Simulation summary

Compound & Symmetry & Functional & Volume [Å^3/atom] \\
\hline
Ru$_3$Mn$_3$MgAs$_4$ & P$\bar{6}$m2 & DFT-r2SCAN & 15.3 \\
Pb$_9$Cs$_4$ & P2$_1$/c & DFT-r2SCAN & 47.4 \\
NbTi$_2$HfC$_4$ & P2/m & DFT-r2SCAN & 11.0 \\
Co$_2$YLaSi$_4$ & Amm2 & DFT-r2SCAN & 17.0 \\